Computed values

B20 chromium monogermanide, -3% equibiaxial strain in (001) by rSCAN (remark: doubtful) → energy relative to the unstrained cell 24.56 meV/atom, mean in-plane stress, positive in tension -10.02 GPa
Ca₃SiO (Imma, No. 74), -4.5% equibiaxial strain in (010) by r²SCAN → energy relative to the unstrained cell 47.79 meV/atom, mean in-plane stress, positive in tension -8.807 GPa
Sn₂ZnY (P4/nmm, No. 129), +3.6% [100] uniaxial strain by PET-MAD-S 1.6 (machine-learned potential) → energy relative to the unstrained cell 7.539 meV/atom, uniaxial stress, positive in tension 2.946 GPa
PtSnSSe₃ (P3m1, No. 156), applied [0001]–[112̄0] shear of +1.5% by r²SCAN+D3(BJ) → energy relative to the unstrained cell 0.197 meV/atom, shear stress 0.182 GPa
Heusler AlCo₂Ti, +2% [001] uniaxial strain by EAM (force field) → energy relative to the unstrained cell -0.480 meV/atom, uniaxial stress, positive in tension -0.589 GPa
antiperovskite SnCa₃O (Pm3̄m, No. 221), +1.5% equibiaxial strain in (110) by GGA-PBEsol → energy relative to the unstrained cell 3.886 meV/atom, mean in-plane stress, positive in tension 2.018 GPa
Ga3In4As4Sb3 (R3m), +2% biaxial strain in the (0001) plane, other dimensions held by r²SCAN → energy relative to the unstrained cell 9.413 meV/atom, mean in-plane stress, positive in tension 2.522 GPa
GeAs4STe6 (P-3m1), +1% biaxial strain in the (0001) plane by SCAN+rVV10 → energy relative to the unstrained cell 1.597 meV/atom, mean in-plane stress, positive in tension 0.997 GPa
ZrAgZn (P-62m), +1.2% shear strain between [0001] and [1-100] by PET-MAD-S 1.6 (machine-learned potential) → energy relative to the unstrained cell 0.390 meV/atom, shear stress 0.549 GPa
beta-molybdenum disilicide, uniaxial ε_[0001] = +3%, ε⊥ = 0 by r²SCAN → energy relative to the unstrained cell 15.02 meV/atom, uniaxial stress, positive in tension 11.69 GPa
Mo₇Ti (Cmmm, No. 65), (100) biaxial strain, ε∥ = -3%, ε⊥ = 0 by SevenNet-l3i5 (machine-learned potential) → energy relative to the unstrained cell 50.88 meV/atom, mean in-plane stress, positive in tension -18.31 GPa
hafnium silicate (I4₁/amd, No. 141), -0.5% equibiaxial strain in (001) by r²SCAN-L → energy relative to the unstrained cell 0.910 meV/atom, mean in-plane stress, positive in tension -2.162 GPa
Sn₃Np (Pm3̄m, No. 221), (001) biaxial strain, ε∥ = +4.5%, ε⊥ = 0 by PET-OMat-S (machine-learned potential) → energy relative to the unstrained cell 33.92 meV/atom, mean in-plane stress, positive in tension 4.454 GPa
gamma-MoC (P-6m2), +1.8% shear strain between [0001] and [11-20] by PET-OMAD-S (machine-learned potential) → energy relative to the unstrained cell 2.247 meV/atom, shear stress 3.857 GPa
bismuth diselenide (C2/m, No. 12), -1.2% [010] uniaxial strain by GFN1-xTB (tight binding) → energy relative to the unstrained cell 0.594 meV/atom, uniaxial stress, positive in tension -0.697 GPa
BaSrY2O5 (P-1), +0.75% biaxial strain in the (001) plane by GGA-PBEsol → energy relative to the unstrained cell 0.803 meV/atom, mean in-plane stress, positive in tension 1.123 GPa
titanium orthosilicate (Pmmm, No. 47), -3% equibiaxial strain in (001) by rigid-ion Morse (force field) → energy relative to the unstrained cell 33.12 meV/atom, mean in-plane stress, positive in tension -19.85 GPa
In₃S₄ (Fd3̄m, No. 227), +1% equibiaxial strain in (001) by GGA-PBEsol (remark: doubtful) → energy relative to the unstrained cell 0.667 meV/atom
Ir₃Te₄ (R3̄m, No. 166), +1.6% equibiaxial strain in (112̄0) by PET-OMat-S (machine-learned potential) → energy relative to the unstrained cell 2.736 meV/atom, mean in-plane stress, positive in tension 1.059 GPa
ZnMgSc₆O₂ (Fm3̄m, No. 225), -0.8% equibiaxial strain in (110) by PET-OMat-S (machine-learned potential) → energy relative to the unstrained cell 1.445 meV/atom, mean in-plane stress, positive in tension -1.675 GPa
ZnCu₂O₄ (I4₁/a, No. 88), -2.4% equibiaxial strain in (001) by GGA-PBEsol → energy relative to the unstrained cell 10.34 meV/atom, mean in-plane stress, positive in tension -7.122 GPa
CrCo7 (P4/mmm), -3% biaxial strain in the (001) plane by MEAM (force field) → energy relative to the unstrained cell 18.53 meV/atom, mean in-plane stress, positive in tension -9.230 GPa
AgBa₂SbO₆ (I4/m, No. 87), -2.4% [001] uniaxial strain by r²SCAN → energy relative to the unstrained cell 2.066 meV/atom, uniaxial stress, positive in tension -1.886 GPa
rock-salt KBr (Fm-3m), +3% uniaxial strain along [111], other dimensions held by GGA-PBEsol → energy relative to the unstrained cell 1.984 meV/atom, uniaxial stress, positive in tension 0.647 GPa
Pt₄Fe₂MoCu (P4/mmm, No. 123), -0.75% equibiaxial strain in (001) by CHGNet 0.3.0 (machine-learned potential) → energy relative to the unstrained cell 0.351 meV/atom, mean in-plane stress, positive in tension -0.568 GPa
C₆H₂F₄O₂ (P2₁/c, No. 14), +3% equibiaxial strain in (010) by rVV10 → energy relative to the unstrained cell 2.127 meV/atom, mean in-plane stress, positive in tension 1.054 GPa
In₄AgCo₂Ti₄ (P2/m, No. 10), +1.2% equibiaxial strain in (001) by GGA-PBEsol → energy relative to the unstrained cell 2.661 meV/atom, mean in-plane stress, positive in tension 2.059 GPa
10H-zinc sulfide, applied [112̄0]–[11̄00] shear of +1.5% by r²SCAN → energy relative to the unstrained cell 0.455 meV/atom, shear stress 0.523 GPa
Zr8W (I4/mmm), +0.5% biaxial strain in the (001) plane by PET-MAD-S 1.6 (machine-learned potential) → energy relative to the unstrained cell 0.249 meV/atom, mean in-plane stress, positive in tension 0.373 GPa
MgRuCuZn (Pmmm), +3.6% biaxial strain in the (001) plane by PET-MAD-S 1.6 (machine-learned potential) → energy relative to the unstrained cell 22.00 meV/atom, mean in-plane stress, positive in tension 6.494 GPa
ZnMg₅ (Amm2, No. 38), (100) biaxial strain, ε∥ = +3%, ε⊥ = 0 by PET-OMAD-S (machine-learned potential) → energy relative to the unstrained cell 9.939 meV/atom, mean in-plane stress, positive in tension 2.387 GPa
CuAuO (P2₁/m, No. 11), -0.5% equibiaxial strain in (100) by r²SCAN → energy relative to the unstrained cell 0.066 meV/atom, mean in-plane stress, positive in tension -0.152 GPa